First-principles data

r2SCAN+rVV10 gives a Co_Ge center in stannite-type CZGeS (1 of 4 replaced) (remark: doubtful: the moment doesn't fit the electron count, so bands are partly filled on this k-mesh) a M_tot per cell of 2.111 μB and a maximum spin magnetic moment on a single atom of 2.115 μB.

PBEsol predicts that CaZrNbVO8 in I-4m2 (remark: doubtful) has a hole effective mass (harmonic mean over directions) of 6.606 m0.

PBEsol gives Co3GaAl2(110) in P4/mmm, #123 (film thickness 8.0 Å) a surface energy γ of 2.2 J/m2.

r²SCAN gives As substituting for P in Y2Pd6P3 in P31m (1 in 9) an energy of substitution of 0.5 eV.

r²SCAN gives Ge substituting for As in CoAsO4 in Imma (1 in 4) a cell parameter a of 5.630 Å, a lattice parameter b of 5.596 Å, a lattice parameter c of 7.946 Å, an average bond length at the dopant site (6 nearest neighbors) of 1.911 Å and a relative change in volume per atom of 0.186 %.

HSE06 predicts that Mg2Sn3O8 in C2/m, #12 has a mass density of 5.477 g/cm³, a mean nearest-neighbor separation of 2.032 Å, a cell parameter a of 10.03 Å, a lattice parameter b of 6.121 Å, a lattice parameter c of 5.350 Å and a lattice parameter β (conventional cell) of 100.5 deg.

PBEsol gives a P_N center (next to 1 Al, 4 Sc and 1 Y) in YSc2AlN4 in Cmmm, #65 (1 of 16 replaced) an energy of substitution of 3.2 eV.

r2SCAN+D3(BJ) gives a two-dimensional crystal of Hf2Sn3S9Se in Cm, #8 (N = 2 layers) a mean nearest-neighbor separation of 2.557 Å, a thickness between the outermost atoms of 9.235 Å and a mean layer spacing of 6.019 Å.

PBEsol gives LiRuO3 in C2/m, #12 a density of states N(E) averaged over approximately EF ± 0.4 eV of 0.456 states/eV per atom, a GH of 54.73 GPa, an aggregate Young's modulus Y (VRH) of 138.9 GPa and a Poisson's ratio (Hill) of 0.269.

PET-OMAD-S (machine-learned potential) gives a neutral V_Cu center (11-fold site) in AgCu5P in P4/mmm, #123 (28-atom host supercell, chemical potentials taken from the elemental phases) a defect formation energy of 0.7 eV.

r²SCAN predicts that a Mg_Ti center (next to 1 Ti, 12 V and 3 Zr) in ZrTi3V8 in P3m1, #156 (1 of 9 replaced) has a density of states N(E) averaged over approximately EF ± 0.4 eV of 1.495 states/eV per atom.

r²SCAN gives a neutral V_Co center (site 3 of 3) in IrCo6Pt in Pmmm, #47 (32-atom host supercell, chemical potentials taken from the elemental phases) (remark: doubtful: it includes the strain energy of another functional's geometry) a defect formation energy of 1.4 eV.

r2SCAN+D3(BJ) gives a neutral V_Mg center (site 1 of 2) in Mg4CdZnO6 in C2/m, #12 (24 atoms per supercell) a M_tot per cell of 2 μB and a maximum spin magnetic moment on a single atom of 0.428 μB.

r²SCAN gives VAu3(0001) in P63/mmc, #194 (film thickness 9.2 Å) (remark: not the ground state) a work function Φ of 4.7 eV.

LDA predicts that the (100) surface of Ge2Si2C in Imm2 (7.1 Å film) (remark: doubtful: the cells may differ in a second way, such as a distortion that only some of them made, so their differences needn't come from the stated change) has a work function Φ of 4.6 eV.

r²SCAN gives GaAl2C(10-10) in P63/mmc, #194 (film thickness 13.2 Å) a work function Φ of 3.9 eV.

LDA predicts that a neutral C vacancy (2-fold site) in PbC4O4 in I41/amd (36-atom cell) has a M_tot per cell of 2 μB and a maximum spin magnetic moment on a single atom of 1.292 μB.

r2SCAN+SOC gives a Zn_Ga center (site 2 of 3) in Y2IrPd3Ga4 in P-4m2, #115 (1 of 12 replaced) a density of states N(E) averaged over approximately EF ± 0.4 eV of 0.512 states/eV per atom.

PET-OMAD-S (machine-learned potential) gives a neutral As_P center in InGa3PAs3 in R3m, #160 (32-atom host supercell, chemical potentials taken from the elemental phases) a defect formation energy of 0.0 eV.

LDA gives a neutral Hf-on-Sc antisite (site 2 of 4) in MgSc6HfO12 in C2 (40-atom cell) a M_tot per cell of 0.995 μB and a maximum spin magnetic moment on a single atom of 0.339 μB.

HSE06 gives Cd2Ga8Sb8TeS in Pm, #6 a ΔHf of -0.3 eV atom⁻¹.

HISS predicts that the (10-10) surface of Hf4In2BN in P-3m1 (8.6 Å film) has a calculated band-gap energy of 0.0 eV.

r2SCAN+D4 predicts that the (11-20) surface of RbK2Bi in P-6m2 (6.2 Å film) has a calculated direct band gap of 0.228 eV.

r²SCAN predicts that the (110) surface of Zr3Fe2Cu in P4/mmm (8.8 Å film) has a work function Φ of 4.0 eV.

r²SCAN gives a Zr_Ti center in HfTiCu2Ge4 in P4mm, #99 (1 of 4 replaced) a density of states N(E) averaged over approximately EF ± 0.4 eV of 0.385 states/eV per atom.

PET-OMat-S (machine-learned potential) gives LaPdZn2Si(010) in Imm2, #44 (film thickness 8.6 Å) a surface energy γ of 1.0 J/m2.

SevenNet-0 (machine-learned potential) gives Pt3Cu2 in P-3m1, #164 a second-order elastic constant C44 of 29.85 GPa, a Poisson's ratio (Hill) of 0.389, a polycrystalline longitudinal elastic wave velocity vl of 4.004 km s⁻¹, a polycrystalline shear wave velocity of 1.708 km s⁻¹ and a Debye temperature derived from elastic moduli of 236.9 K.

r²SCAN gives a neutral V_Al center (site 1 of 2) in In3Ga3Al2P8 in Pmm2, #25 (64 atoms per supercell) a calculated widest gap in the density of states around EF of 1.518 eV and a calculated HOMO-LUMO energy gap ΔEHL of 0.000 eV.

HISS predicts that a (110)-oriented film of MnNi3Ga (thickness ≈ 8 Å, indices referred to the ordered cell, Au substituted for the outermost Ni) has a net spin moment of 1.1 μ_B/atom.

r²SCAN predicts that BaSrSnGeN4 in I-4, #82 has a mass density of 5.925 g/cm³, a mean nearest-neighbor separation of 2.110 Å, a cell parameter a of 5.879 Å, a lattice parameter c of 7.660 Å, an average distance from Sn to its 4 nearest neighbors of 2.072 Å and an average distance from Ge to its 4 nearest neighbors of 1.891 Å.

HISS gives CaZnAs(010) in C2/m, #12 (film thickness 12.6 Å) an ionization potential of 3.6 eV.

HSE06 predicts that LaAgInGa in F-43m (remark: doubtful: it includes the strain energy of another functional's geometry) has a ΔHf of -0.5 eV atom⁻¹.